## NiAs-type CrTe
GGA-PBEsol results
density of states N(E) averaged over approximately E_F ± 0.4 eV: 0.677 states/eV per atom
spin polarisation near the Fermi level: 33.12 %
maximum site-projected spin moment: 3.263 μ_B
expt.: ordered moment = 2.45 μB (NiAs type, for Cr)

## NbO2, neutral missing O atom in a sheet, 36-atom simulation cell, biaxially strained in-plane by +1%
GGA-PBE results
remark: doubtful
density of states N(E) averaged over approximately E_F ± 0.4 eV: 0.374 states/eV per atom

## monoclinic NaSn2 (space group C2/m)
r²SCAN results
density of states N(E) averaged over approximately E_F ± 0.4 eV: 0.122 states/eV per atom

## triclinic CoNiSi4 (space group P-1), neutral interstitial Si, 36-atom supercell
GGA-PBE results
density of states N(E) averaged over approximately E_F ± 0.4 eV: 0.199 states/eV per atom

## cubic YRh2 (space group Fd-3m), La on the Y site, 25% La-doped
LDA results
density of states N(E) averaged over approximately E_F ± 0.4 eV: 0.687 states/eV per atom

## orthorhombic HfTiNbN3 (space group Imm2), neutral Nb-on-Ti antisite defect, 30-atom supercell
r²SCAN results
density of states N(E) averaged over approximately E_F ± 0.4 eV: 0.345 states/eV per atom

## delafossite PdCrO2, neutral C at an interstitial site, 28-atom supercell
SCAN results
remark: not the ground state
density of states N(E) averaged over approximately E_F ± 0.4 eV: 0.166 states/eV per atom
spin polarisation near the Fermi level: 0.09 %
net spin magnetic moment per cell: 19.94 μ_B
maximum site-projected spin moment: 2.831 μ_B

## SnGeSb2 (space group R3m), Se substituting for Sb (next to 1 Ge and 3 Sn), 25% Se
revTPSS results
density of states N(E) averaged over approximately E_F ± 0.4 eV: 0.378 states/eV per atom

## fluorite-type PtAl2 (space group Fm-3m), Ga on the Al site, 1-in-16 replacement
GGA-PBE results
density of states N(E) averaged over approximately E_F ± 0.4 eV: 0.393 states/eV per atom

## tetragonal CuSn5O6 (space group P4mm), Ga on the Sn site (site 3 of 5), 20% Ga-doped
PW91 results
density of states N(E) averaged over approximately E_F ± 0.4 eV: 0.128 states/eV per atom

## WAl4 (space group I4/m), V substituting for W, 1 in 5
GGA-PBE results
density of states N(E) averaged over approximately E_F ± 0.4 eV: 0.496 states/eV per atom

## NbW3S2Se6 (space group P3m1), Te substituting for Se (site 1 of 6), 1 in 18
GFN1-xTB (tight binding) results
density of states N(E) averaged over approximately E_F ± 0.4 eV: 0.367 states/eV per atom

## tetragonal Ag2Li4BiSb (space group P4/nmm)
PBE+D3(BJ) results
remark: doubtful
density of states N(E) averaged over approximately E_F ± 0.4 eV: 0.167 states/eV per atom

## trigonal CuZnO2 (space group P3m1), Cl on the O site (site 2 of 6), 1-in-18 replacement
r²SCAN results
density of states N(E) averaged over approximately E_F ± 0.4 eV: 0.605 states/eV per atom

## trigonal PtPdTe4 (space group P-3m1), S on the Te site (next to 3 Pt), 1-in-16 replacement
GGA-PBE results
density of states N(E) averaged over approximately E_F ± 0.4 eV: 0.423 states/eV per atom

## Al4HfZrC5 (space group R3m)
GGA-PBE results
density of states N(E) averaged over approximately E_F ± 0.4 eV: 0.151 states/eV per atom